Simulation summary

Mo2GeSi3 [Amm2]
functional: MS1
ΔHf: -0.3 eV per atom

YCuAs [P6_3/mmc]
functional: LDA
ΔHf: -1.0 eV per atom

Rh5CuAl4 [P4/mmm]
functional: GGA-PBEsol
ΔHf: -0.9 eV per atom

MgCu2S2Se [I-4m2]
functional: PET-MAD-S 1.6 (machine-learned potential)
ΔHf: -0.7 eV per atom

Nb3V3Ir2 [R32]
functional: GGA-PBEsol
ΔHf: -0.4 eV per atom

Pb2Si3C3 [Pm]
functional: r²SCAN
ΔHf: 0.3 eV per atom

Sr3SbBr3 [Pm-3m]
functional: HSE
remark: doubtful: it includes the strain energy of another functional's geometry
ΔHf: -2.0 eV per atom

RuPt [P4/nmm]
functional: SevenNet-0 (machine-learned potential)
ΔHf: 0.0 eV per atom

MgBi2ZrO6 [R-3]
functional: GGA-PBEsol
ΔHf: -2.2 eV per atom

Hg8SeTe7 [P-4m2]
functional: r2SCAN+D3(BJ)-ATM
ΔHf: -0.2 eV per atom

BaAg2SiSe4 [I-42m]
functional: r2SCAN+D3(BJ)
ΔHf: -0.9 eV per atom

Cs4TlF5 [I4]
functional: r²SCAN
ΔHf: -2.7 eV per atom

MoSbBi [I4/mmm]
functional: r2SCAN-L
remark: doubtful: it includes the strain energy of another functional's geometry
ΔHf: 0.1 eV per atom

Hg2ZnSeTe2 [I-4m2]
functional: LDA
ΔHf: -0.2 eV per atom

MoWSe6 [P4/n]
functional: MS0
ΔHf: -0.1 eV per atom

MnFe2Rh [I4/mmm]
functional: RPA@r2SCAN
remark: doubtful: it includes the strain energy of another functional's geometry
ΔHf: 0.1 eV per atom

TaIn3 [I4/mmm]
functional: PET-OMat-S (machine-learned potential)
ΔHf: 0.2 eV per atom

In2B2N3As [Pmm2]
functional: PET-OMat-S (machine-learned potential)
ΔHf: 0.1 eV per atom

TiV3In2C2 [P3m1]
functional: r²SCAN
ΔHf: -0.6 eV per atom

RbKBr2 [Fm-3m]
functional: GGA-PBEsol
ΔHf: -1.8 eV per atom

Li2HgGeS2Se2 [C2]
functional: PET-OMat-S+D3(BJ) (machine-learned potential)
ΔHf: -0.7 eV per atom

CsRb2MgI5 [Immm]
functional: LDA
ΔHf: -1.7 eV per atom

Ni7Au [Fm-3m]
functional: OFR2
ΔHf: 0.1 eV per atom

In2GaAlAs4 [P-4m2]
functional: r²SCAN
ΔHf: -0.4 eV per atom

Tl2SnZn2Te4 [C2/m]
functional: r2SCAN+SOC
ΔHf: -0.3 eV per atom

2H-ScCuO2 [P6_3/mmc]
functional: r²SCAN
ΔHf: -2.6 eV per atom

BeMg3Te3S [Cm]
functional: WC
remark: doubtful: it includes the strain energy of another functional's geometry
ΔHf: -0.8 eV per atom

Ga5P3As2 [C2]
functional: MACE-MPA-0 (machine-learned potential)
ΔHf: -0.4 eV per atom

TiCoCuAl [Pmmm]
functional: PET-OMat-S (machine-learned potential)
ΔHf: -0.3 eV per atom

In2NP [P3m1]
functional: LDA
ΔHf: 0.0 eV per atom

Pt3MoSe2Te6 [P3m1]
functional: rVV10
ΔHf: 0.0 eV per atom

NbPt2Al3 [P4/mmm]
functional: PET-OMAD-S (machine-learned potential)
ΔHf: -0.7 eV per atom